Simulation summary

Compound, Space group, System, Functional, Remark, Result
VTaCO, P-6m2, -, r²SCAN, -, density of states within about 0.2 eV of the Fermi energy 0.654 states/eV per atom; ⟨vF⟩ 3.076 10⁵ m/s; free-carrier plasma energy averaged over all directions 4.248 eV; in-plane Drude plasma frequency 4.152 eV; Drude plasma energy ħω_p along the c axis 4.434 eV; direction-averaged ρλ 10.79 10⁻¹⁶ Ω m²
Ni2Cu3Al2, C2/m, -, r²SCAN, -, mass per unit volume 7.331 g cm⁻³; mean nearest-neighbor separation 2.481 Å; lattice parameter along the a axis 8.315 Å; cell parameter along the b axis 3.373 Å; cell length c 5.897 Å; lattice parameter β (conventional cell) 97.40 deg
Ba2Zn3Si, P-6m2, -, AM05, -, density of states within about 0.2 eV of the Fermi energy 0.575 states/eV per atom
NaIBr2, P63/mmc, -, HSE06, -, calculated lowest direct bandgap 2.357 eV; harmonic average of the effective mass of holes over crystal directions 1.555 m_0; Hill shear modulus 2.45 GPa; E_VRH 6.87 GPa; single-crystal elastic constant C11 12.26 GPa; single-crystal elastic constant C12 6.00 GPa
hexagonal boron nitride, -, under +3% shear between [1-100] and [0001], r²SCAN+rVV10, -, lowest q = 0 optical phonon frequency ν_opt (minus sign if imaginary) 51.65 cm⁻¹
LaPtSn, P-6m2, "(11-20) biaxial strain, ε = -1.2%", r²SCAN+rVV10, -, density of states within about 0.2 eV of the Fermi energy 0.415 states/eV per atom; ⟨vF⟩ 4.989 10⁵ m/s; energy difference ΔE with respect to the unstrained lattice 2.028 meV atom⁻¹; avg. in-plane stress (+ = tension) -1.080 GPa
Zn2AgGa, P4/mmm, -, HSE06, doubtful: it includes the strain energy of another functional's geometry, E_f 0.04 eV/atom
CsErTe2, R-3m, -, HISS, not the ground state, cell volume per atom 39.0 Å^3/atom